outward migration of boron at the Si/Ti-terminated (0001) surface of Ti5Si3, boron at 2.1 atoms/nm², resurfacing from the most favorable site at most 2.15 Å deep to the most favorable surface site
functional: BEEF-vdW on rescaled rev-vdW-DF2 geometries
remark: not checked against measurements
effective barrier for the overall process, ZPE not included: 2.42 eV

excess Al atom in non-crystalline Hf2Si2O5N2, charge state +1, E_F at midgap, averaged over the lowest-energy site of each cell
functional: DD-PBE0 on r2SCAN geometries
remark: not checked against measurements; a learned potential made the glass; charge or spin leaves the guest in some cells
solution energy relative to a free Al atom: -4.72 eV

Al3Ni2 (P-3m1), Sb(Ni) center
functional: RPBE on r2SCAN geometries
remark: not checked against measurements; may not be converged with the cell's size
solution energy of Sb relative to bulk Sb and bulk Ni: 3.37 eV

HCHO(a) → HCO(a) + H(a) on Ir(111) precovered with 1.9 hexafluoroacetylacetonato ligands/nm², 1.61 nm² cell, hfac: hexafluoroacetylacetonate
functional: optB88-vdW//rev-vdW-DF2
remark: the same calculation in rev-vdW-DF2 missed its lab check on clean surfaces' barriers; the saddle is mainly another motion than the bond's breaking; the clean surface's cell may differ in width; the clean surface's value is doubtful
E_TS(covered) − E_TS(clean), both relative to the gas phase: 0.11 eV